Calculated properties

When the band of the symmetric Si-Cl stretch of Cl bonded to Si (mixed with the motion of the slab's own bonds; skeletal bend at Si bonded to three Cl and O; one mode per cell) at the reacting site after the step O-H* + SiCl4 → O-SiCl3* + HCl on hydroxylated α-Al2O3(0001), with 15.3 bridging OH per nm² (1.4 nm² cell) is calculated with DFT-PBEsol (remark: the product may have lower forms), the mean length of the stretching bonds is 2.069 Å.
We ran harmonic transition-state theory on r2SCAN+rVV10//rev-vdW-DF2 on dissociation of adsorbed CH3OH into CH2OH* and H* on Si-terminated t-MoSi2(112) (tetragonal) (remark: the same calculation in rev-vdW-DF2 missed its lab check on barriers) and found that its log10 of the forward rate constant in s⁻¹ (200 °C) is -4.7, its log10 of the forward rate constant in s⁻¹ (300 °C) is -1.6, its log10 of the forward rate constant in s⁻¹ (400 °C) is 0.5, its log10 of the backward rate constant in s⁻¹ (300 °C, per site at unit coverages) is -5.9 and its log10 of the reaction probability per collision from the gas (300 °C) is -11.1.
We ran HSE06 on r2SCAN geometries on the 18 Ga atoms in amorphous indium gallium zinc oxide with an atomic ratio of In:Ga:Zn = 1:1:2 (defect-free, quenched sample 3) (remark: such values missed their lab check; a learned potential made the glass) and found that its mean size of the quadrupole coupling C_Q of ⁷¹Ga (over all) is 17.6 MHz, its mean size of the quadrupole coupling C_Q of ⁷¹Ga (over the 13 bonded to 4 O) is 15.8 MHz and its mean size of the quadrupole coupling C_Q of ⁷¹Ga (over the 5 bonded to 5 O) is 22.1 MHz.
When an adlayer of atomic O on Si-terminated TiSi(210) (axes b < c < a) (0.97 nm² cell) is calculated with RPBE//rev-vdW-DF2 (remark: not checked against measurements; the surface itself rearranges; at best metastable in rev-vdW-DF2; may be far too high, as forms that rebuild the surface were set aside), the mean formation energy per adsorbate (19.5 per nm², against O2(g)) is -3.16 eV.
When the reaction SiH3SiH2SiH2* → SiH3SiH2* + SiH2* on Si/Ti-terminated C54-TiSi2(131) (axes a < b < c) is calculated with harmonic transition-state theory on r2SCAN+rVV10//rev-vdW-DF2 (remark: the same calculation in rev-vdW-DF2 missed its lab check on barriers; a bond is so stretched that an adsorbate may be little more than its pieces; the barrier may be too low, as DFT didn't follow the whole path), the log10 of the forward rate constant in s⁻¹ (200 °C) is 4.4, the log10 of the forward rate constant in s⁻¹ (300 °C) is 6.0 and the log10 of the forward rate constant in s⁻¹ (400 °C) is 7.1.
When O on C's site next to a vacancy of Si in 3C-SiC in F-43m (3C polytype, charge -1, spin 1/2, about Cs symmetry, nucleus: Si with 4 C at 1.83 to 1.91 Å, 1.83 Å from the atom with the most spin) is calculated with r2SCAN on HSE06 geometries (remark: the isotropic part lacks core polarization), the isotropic ²⁹Si hyperfine coupling a is 28.7 MHz and the axial ²⁹Si hyperfine coupling b (A∥ = a + 2b) is 0.52 MHz.
We ran PBE0-D3(BJ)//ωB97X-D3(BJ) on electron-impact ion-pair formation from gas-phase SeF5 giving SeF4⁺ and F⁻ (remark: not checked against measurements) and found that its thermochemical threshold energy at 0 K is 10.33 eV.
We ran ωB97M-V/SMD//B3LYP-D4 on Nb–N bond breaking by HF2⁻(aq) in the NbO(OH)2-NHNbO(OH)2 cluster model of an oxidized Nb nitride surface (3 further explicit waters, etchant at 1 mol/L, a path on which the metal first binds the new group) (remark: this method missed its lab check; the metal has fewer neighbors than in many solids, so may react far more easily than its film; the metal may hold too few waters; ωB97M-V's barriers on metals are below measured ones; forms with a further bridge, which can be much lower, were left out) and found that its Gibbs energy barrier at 25 °C (largest rise from the reactants or any minimum reached first) is 35.4 kJ/mol and its log10 of the Eyring rate per bond in s⁻¹ (25 °C, 1 mol/L of etchant) is 6.6.
We ran DD-RSH-CAM on As_i in α-quartz silica in P3221 (remark: a lower state may be missing; this method missed its lab check on levels) and found that its zero phonon line (electron capture at charge +1) is 5.80 eV, its relaxation energy (electron capture at charge +1) is 1.74 eV, its mean phonon energy (electron capture at charge +1) is 61 meV, its classical barrier to nonradiative capture (electron capture at charge +1) is 2.37 eV, its emission peak if radiative (electron capture at charge +1) is 4.06 eV and its emission width at 300 K (electron capture at charge +1) is 0.84 eV.
We ran RPBE on RhAl (CsCl prototype), Σ3 (111)[1-10] symmetric tilt grain boundary, Cu on Al site (one solute atom per 0.61 nm²) (remark: not checked against measurements) and found that its segregation energy from a substitutional site in bulk RhAl (negative if bound) (most stable site) is -0.21 eV.
We ran ωB97X-D3(BJ) on gaseous Fe(C4H6)⁺ (quartet, cation of: (butadiene)iron) and found that its shortest Fe-C distance (center to ligand) is 2.183 Å and its longest Fe-C distance (center to ligand) is 2.190 Å.
When a Cl atom (bonded to Mo, and to Hf of the surface) of intact adsorbed MoO2Cl2 on fluorinated monoclinic HfO2(001), with 7.6 bridging F per nm² (coverage 0.95 per nm²) is calculated with HSE06 ΔSCF on r2SCAN+rVV10 geometries (remark: its lab check passed, but had no case like this; one of several forms of this termination; the surface is metastable, as it has a lower form; partly dissociated, with a bond stretched by over 18%), the core-level Cl 2p3/2 binding energy (from the vacuum level of the adsorbate-free surface, calibrated to one measured line) is 204.51 eV.